Calculated properties

| formula | space group | system | theory | remark | result |
|---|---|---|---|---|---|
| cubic columbium | Im3̄m, No. 229 | In substituting for Nb at the unstable stacking fault for 1/2[11̄1] slip on (110) | RPBE on r²SCAN geometries | not checked against measurements | segregation energy (on the site nearest the fault plane, negative if bound) 0.050 eV |
| two-atom system of uncharged He and Ca in free space | - | lowest of the calculated electronic states | scalar-relativistic r²SCAN | - | highest occupied orbital energy (0.6 Å apart) -3.97 eV; highest occupied orbital energy (0.7 Å apart) -4.01 eV; highest occupied orbital energy (0.8 Å apart) -3.93 eV; highest occupied orbital energy (0.9 Å apart) -3.80 eV; highest occupied orbital energy (1 Å apart) -3.68 eV; highest occupied orbital energy (1.1 Å apart) -3.59 eV |
| near-interface N dangling bond with three Ga back bonds for Si₃N₄ on polar-oriented GaN | - | 1.0 Å into the GaN from interface 2, the N face, (000-1), of GaN against Si3N4, total charge 0, reaction: among the atoms of N• + H2, a step that breaks N-Si and forms N-H and Si-N | r²SCAN | one path at one site in one model; a more direct path may be much lower; only H's modes are counted; not checked against measurements | zero-point correction to the forward barrier (with hydrogen) -0.008 eV; zero-point correction to the forward barrier (with deuterium) -0.006 eV; zero-point correction to the reverse barrier (with hydrogen) -0.217 eV; zero-point correction to the reverse barrier (with deuterium) -0.153 eV; zero-point correction to the reaction energy (with hydrogen) 0.209 eV; zero-point correction to the reaction energy (with deuterium) 0.148 eV |
| dried amorphous SiO2, with strained, exposed Si and 1.4 free OH per nm² | - | Cl atom (in CH3AlCl; bonded to Al; accepting an H bond from O) of reacted AlMe2Cl (split into CH3AlCl (on O) and CH3 (on Si)), coverage 0.69 per nm² | r²SCAN ΔSCF on r²SCAN+rVV10 geometries | its lab check passed, but had no case like this; one small patch, and a learned potential made the glass; the surface is metastable, as it has a lower form; other products may be lower | core-level Cl 2p3/2 binding energy (from the vacuum level of the adsorbate-free surface, calibrated to one measured line) 205.60 eV |
| amorphous oxide of In and Zn in the atomic ratio 1:3 | - | In atom (bonded to 5 O at 2.10 to 2.26 Å), quenched sample no. 1, free of defects | HSE06 on r²SCAN geometries | such values missed their lab check, which had only other elements; a learned potential made the glass | quadrupole coupling C_Q of ¹¹⁵In 257 MHz |
| gas-phase dissociation NH2OH⁻ (in loosely held pieces) → NH2 + OH⁻ | - | parent molecule: hydroxylamine | ωB97M-V//ωB97X-D3(BJ) | not checked against measurements; the ion is at best metastable | dissociation energy at 0 K 0.81 eV |
| reaction Rh(acac)(cod)* → Rh(acac)* + cod* on Rh(111) precovered with 10.2 Si per nm² | - | 1.57 nm² cell, acac: acetylacetonate, cod: 1,5-cyclooctadiene | rev-vdW-DF2 | this method missed its lab check on clean surfaces' barriers; a bond is so stretched that an adsorbate may be little more than its pieces; an adsorbed state may be short-lived; the barrier may be far too high, as the path may not begin at the reactant's lowest pose; the surface itself rearranges; only an estimate, as no saddle converged | activation barrier from the adsorbed reactant 1.75 eV |
| zinc-blende cadmium(II) sulfide | - | substitutional Sn on the S site (Sn_S) | DD-RSH-CAM | - | distance from the Sn atom to its nearest neighbour, S (charge +4) 2.57 Å; displacement of the Sn atom from the lattice site (charge +4) 2.05 Å; distance from the Sn atom to its nearest neighbour, Cd (charge +1) 2.93 Å; displacement of the Sn atom from the lattice site (charge +1) 0.02 Å; distance from the Sn atom to its nearest neighbour, Cd (charge 0) 2.72 Å; displacement of the Sn atom from the lattice site (charge 0) 0.05 Å |
| Pd_4 on NH-terminated TiN(111), NH filling every site of the next N layer | - | putative global minimum, unreacted with the surface | r²SCAN+rVV10 | this method missed its lab check; an idealized termination | binding energy per atom against isolated adatoms (positive if bound) 0.92 eV; energy to detach one atom as an isolated adatom 1.77 eV; binding energy per atom against free atoms (positive if bound) 2.42 eV; energy to split into adsorbed clusters of 2 and 2 atoms 2.63 eV |
| amorphous Ga2O3 | - | Ga atom (with a share of the trapped electrons; neighbours O at 1.88, 1.94, 2.04 and 2.07 Å; nearest metal Ga at 2.60 Å; 1.63 Å from the defect) at an O vacancy (charge 0; the missing O was bonded to 3 Ga; nearest metals Ga at 1.4 Å, Ga at 1.6 Å, Ga at 2.1 Å, Ga at 3.0 Å and Ga at 3.4 Å) | r²SCAN ΔSCF | not checked against measurements; a learned potential made the glass | core-level Ga 2p binding-energy shift (relative to its element's mean in the defect-free film) -0.25 eV |
| Si2ON2 | Cmc21 | Se on N's site | r²SCAN with HSE06 band edges | the host's gap may be too narrow; the carriers probably lie mostly on the host's atoms; this method missed its lab check | transition level above valence band (+1/-1) 4.34 eV; transition level below conduction band (+1/-1) 2.27 eV |
| amorphous indium gallium zinc oxide with an atomic ratio of In:Ga:Zn = 2:1:2 | - | O vacancy (charge +1; the missing O was bonded to 1 In, 1 Ga and 1 Zn; nearest metals Ga at 1.7 Å, Zn at 1.9 Å, In at 2.1 Å, Zn at 3.3 Å and In at 3.4 Å) | HSE06 | not checked against measurements; a learned potential made the glass | energy relative to the mean of the two neighbouring charge states (positive if this form is never stable) 1.54 eV |
| SiHN(CH₃)₂(ads) → SiN(CH₃)₂(ads) + H(ads) on Si-terminated tetragonal WSi₂(112) | - | - | harmonic transition-state theory on optB88-vdW//rev-vdW-DF2 | the same calculation in rev-vdW-DF2 missed its lab check on barriers; the barrier may be too low, as DFT didn't follow the whole path | log10 of the backward rate constant in s⁻¹ (300 °C, per site at unit coverages) 5.8 |
| (111) face of iridium with one hydrogen atom incorporated substitutionally in its first atomic layer | - | H sits at the side of the vacancy, whose formation is included | rev-vdW-DF2 | this method missed its lab check on pure metals | substitution energy (H taken from gaseous ½ H2, Ir returned to solid Ir) 1.08 eV; segregation energy (from the like site 4.4 Å deep, negative if this site is favored) -1.08 eV |
| unrelaxed (coherent) Si₀.₇₅Ge₀.₂₅(001)-(2×1) layer with the in-plane lattice of Si, −1.0% strain, Cl-terminated surface | - | reaction SiH4(g) + Cl* → H* + SiH3Cl(g) (exchange with a surface group; the two bonds swap partners) at a surface Si atom, lateral cell area of 2.36 nm² | HSE06-D3(BJ)//r²SCAN+rVV10 | not checked against measurements; one random arrangement of the alloy | adsorption energy before reaction (negative if bound) -0.18 eV; reaction energy (from the separated reactants to the separated products) 0.03 eV; reaction energy (from the separated reactants to the adsorbed products, before desorption) -0.03 eV |
| reaction SiHBr₃(g) + e⁻ → SiBr₃(g) + H⁻(g) | - | - | B2GP-PLYP-D3(BJ)//ωB97X-D3(BJ) | not checked against measurements | thermochemical threshold energy at 0 K 3.12 eV |
| orthorhombic KGa intermetallic | Pnma, No. 62 | crystal structure from r²SCAN, cell edges b, c, a in order of increasing length | PBEsol | - | mean Fermi velocity 4.91 ×10⁵ m/s |
| Pt | Fm-3m | Cr on Pt's site at the intrinsic stacking fault on (111) | r²SCAN | - | magnetic moment of Cr (on the site nearest the fault plane) 3.03 μB; magnetic moment of Cr (far from the fault) 2.95 μB |
| PF₃* on Si-terminated CoSi₂(111) | - | - | rev-vdW-DF2 | - | zero-point energy change on adsorption 0.06 eV; net Bader charge on the adsorbate -0.12 e; work function change on adsorption (one adsorbate per 1.12 nm²) 0.09 eV; highest harmonic wavenumber of the adsorbate 810 cm-1 |
| reaction Rh(acac)(CO)2* → Rh(CH3C(O)CC(CH3)O)(CO)2* + H* on Al/Rh-terminated RhAl(110) | - | acac: acetylacetonate | rev-vdW-DF2 | further bonds break past the saddle | C-H distance in the transition state (breaking bond) 1.54 Å; magnitude of the transition state's imaginary frequency (rigid slab) 911 cm-1; net Bader charge on the adsorbate in the transition state -1.96 e; zero-point correction to the forward barrier -0.16 eV |
| Ce-alloyed polar Pca2₁ ZrO₂ with Ce on 12.5% of cation sites | - | (001) thin film under +2% epitaxial strain, equal biaxial, one Zr₂₈Ce₄O₆₄ SQS supercell, single-domain, Cartesian 1 along the longest lattice vector of the polar cell, 3 along +P with fluorite as the zero of polarization | LDA | not checked against measurements | piezoelectric constant e33 -2.53 C/m²; piezoelectric constant e31 -1.99 C/m²; piezoelectric constant e32 -1.79 C/m²; piezoelectric constant e15 -0.32 C/m²; piezoelectric constant e24 0.64 C/m² |
| the gas-phase reaction SiMe3(CF3) → SiMe2(CF3) + Me | - | - | PBE0-D3(BJ) | - | Si-C distance to the leaving ligand in the reactant 1.863 Å; total Wiberg-Mayer bond order to the leaving ligand 0.91; relaxed force constant of the bond that breaks 295 N/m; Bader charge on the leaving ligand in the reactant -0.68 e; electronic dissociation energy to unrelaxed fragments 429 kJ/mol |
| alpha-aluminium oxide | R3̄c, No. 167 | substitutional Pd on the Al site (Pd_Al), total magnetic moment 1 μB for q = 0 and 2 μB for q = -1 | DD-r²SCAN | - | transition level above valence band (0/-1) 4.22 eV; transition level below conduction band (0/-1) 5.93 eV |
| antipolar orthorhombic Pbca ZrO₂ with an yttrium cation fraction of 6.25% and a compensating oxygen-vacancy concentration of 1.56% of O sites | - | in-plane cell vectors of the polar phase's (001) plane scaled by -3% biaxial strain, own orientation of lowest energy, one special quasi-random Zr₃₀Y₂O₆₃ cell | LDA | not checked against measurements | energy relative to the polar Pca21 film -80.8 meV per formula unit |
| gaseous tBu | - | name: tert-butyl radical | CCSD(T)//ωB97X-D3(BJ) | - | adiabatic ionization energy 6.80 eV |
| ZB gallium monoarsenide | - | Si-vacancy pair (Si_Ga–V_As), N↑ − N↓ equivalent to 0 μB at q = +2 and 1 μB at q = +1, higher-lying local minimum at q = +2 | DD-r²SCAN | one charge is never the lowest (negative U); the pair isn't bound at some charges; one vibration describes it poorly; such barriers missed their lab check, and real ones can be far lower | classical capture barrier from the configuration-coordinate curves (hole capture at charge +1) 0.05 eV |
| amorphous oxide of In and Zn in the atomic ratio 2:1 | - | O atom (bonded to 3 In and 1 Zn at 2.01 to 2.23 Å), quenched sample no. 2, free of defects | r²SCAN with semicore states | such values missed their lab check; a learned potential made the glass | quadrupole coupling C_Q of ¹⁷O -2.07 MHz |
| wurtzite AlN co-doped with Ca (8.33% of cation sites) and Zr (8.33% of cation sites) | - | (0001) film, ε_xx = ε_yy = +2%, single SQS cell (Al₄₀Ca₄Zr₄N₄₈) | PBEsol | the same calculation in r2SCAN+rVV10 missed its lab check | optical permittivity perpendicular to c 5.15; optical permittivity along c 5.42 |
| fluorinated bixbyite In2O3(111), with 3.4 F per nm² | - | reaction In* + F* + HCl(g) → InCl* + HF(g) at a top In atom (originally bonded to 3 O and 3 F), 1.78 nm² cell | rev-vdW-DF2//r²SCAN+rVV10 | not checked against measurements | reaction energy of the ligand's uptake -0.37 eV |
| clean W(110) surface | - | reaction HfCp2Cl2 → C10H9Cl2Hf* + H* (by C-H scission; HfCp2Cl2 = dichlorobis(cyclopentadienyl)hafnium) at a full inhibitor layer of acetic acid (bound by AcOH → C2H3O2* + ½ H2; 7.4 per nm²), less one molecule per cell,, 1.48 nm² supercell, gas pressure 10 Pa | transition-state theory on rev-vdW-DF2//r²SCAN+rVV10 | not checked against measurements; from a constrained structure, not a true saddle; its electronic state is in doubt; the final products' energy is unknown; with estimated vibrations | log10 of the net rate per site in s⁻¹, ignoring competing reactions (150 °C) -50.0; log10 of the net rate per site in s⁻¹, ignoring competing reactions (250 °C) -40.8; log10 of the net rate per site in s⁻¹, ignoring competing reactions (350 °C) -34.5 |
| gas-phase reaction BiH2(NEt2) → BiH3 + EtN=CHMe | - | - | transition-state theory on ωB97M-V//PBE0-D3(BJ) | not checked against measurements | log10 of the high-pressure rate constant in s⁻¹ (200 °C) -14.0; log10 of the high-pressure rate constant in s⁻¹ (300 °C) -9.1; log10 of the high-pressure rate constant in s⁻¹ (400 °C) -5.7 |
| gaseous Ni(CO)2(NMe3)⁺ | - | doublet, cation of: dicarbonyl(trimethylamine)nickel | ωB97X-D3(BJ) | - | shortest Ni-C distance (center to ligand) 1.919 Å; longest Ni-C distance (center to ligand) 1.939 Å; Ni-N distance 1.994 Å; C-Ni-C angle 102 degrees; smallest C-Ni-N angle 105 degrees; largest C-Ni-N angle 153 degrees |